DFT results

Task: estimate the r²SCAN+rVV10 result for zinc orthostannate (010) (Imma) [spinel (110)] with a barium calcium tungstate (112) (I4/m) overlayer.
Answer: work of separation 1.99 J/m², shortest distance across 2.02 Å and interface dipole -0.647 eV

Q: What does r²SCAN+rVV10 with HSE06 band edges give for the LaCd(111) (Pm-3m)/indium monoselenide (0001) (P6_3/mmc) interface (remark: this method failed a lab check: a barrier's change between two metals on one substrate)?
A: The electron barrier is 0.838 eV and the hole barrier is 0.284 eV.